Crystal & Symmetry & System & Method & Result \\
\hline
RbUO3Cl & No. 11 & - & Boltzmann equation in r²SCAN & mean lattice thermal conductivity at 300 K by the Boltzmann equation in r2SCAN 1.05 W/(m K) \\
OsAsP & No. 10 & temperature: 300 & Boltzmann equation in r²SCAN & mean lattice thermal conductivity at 300 K by the Boltzmann equation in r2SCAN 28.05 W/(m K) \\
CsBaI3 & Pnma & temperature: 300 & Boltzmann equation in r²SCAN+rVV10 & mean lattice thermal conductivity at 300 K by the Boltzmann equation in r2SCAN 0.49 W/(m K) \\
K2TaSbO6 & No. 74 & temperature: 300, grain: 20 & Boltzmann equation in r²SCAN & mean lattice thermal conductivity at 300 K by the Boltzmann equation in r2SCAN 4.47 W/(m K); lattice thermal conductivity in its worst direction at 300 K by the Boltzmann equation in r2SCAN 4.03 W/(m K); ratio of the best direction's lattice thermal conductivity to the worst's at 300 K by the Boltzmann equation in r2SCAN 1.26; mean width of the phonons, as a share of their frequency, at 300 K by the Boltzmann equation in r2SCAN 1.7 %; share of the lattice thermal conductivity that is tunnelling between modes at 300 K by the Boltzmann equation in r2SCAN 10 %; lattice thermal conductivity in r2SCAN at 300 K in grains of 20 nm 2.6 W/(m K) \\
ZrSeS2 & No. 6 & temperature: 300 & Boltzmann equation in r²SCAN+rVV10 & mean lattice thermal conductivity at 300 K by the Boltzmann equation in r2SCAN 2.95 W/(m K); lattice thermal conductivity in its worst direction at 300 K by the Boltzmann equation in r2SCAN 0.45 W/(m K); ratio of the lattice thermal conductivity in r2SCAN with dispersion forces at 300 K in the best direction to that in the worst 11.9; mean width of the phonons, as a share of their frequency, in r2SCAN with dispersion forces at 300 K 2.5 %; share of the lattice thermal conductivity that is tunnelling between modes at 300 K by the Boltzmann equation in r2SCAN 5 % \\
cesium dibromoiodate(I) & No. 62 & temperature: 300 & Boltzmann equation in r²SCAN+rVV10 & mean lattice thermal conductivity at 300 K by the Boltzmann equation in r2SCAN 0.28 W/(m K) \\
arsenopyrite iron sulfarsenide & - & temperature: 300, grain: 50 & Boltzmann equation in r²SCAN & mean lattice thermal conductivity at 300 K by the Boltzmann equation in r2SCAN 30.39 W/(m K); lattice thermal conductivity in r2SCAN at 300 K in grains of 50 nm 11.3 W/(m K) \\
RbAgZnS2 & No. 14 & temperature: 300 & Boltzmann equation in r²SCAN+rVV10 & mean lattice thermal conductivity at 300 K by the Boltzmann equation in r2SCAN 0.73 W/(m K); lattice thermal conductivity in its worst direction at 300 K by the Boltzmann equation in r2SCAN 0.67 W/(m K); ratio of the best direction's lattice thermal conductivity to the worst's at 300 K by the Boltzmann equation in r2SCAN 1.22; mean width of the phonons, as a share of their frequency, in r2SCAN with dispersion forces at 300 K 4.3 %; share of the lattice thermal conductivity that is tunnelling between modes in r2SCAN with dispersion forces at 300 K 30 % \\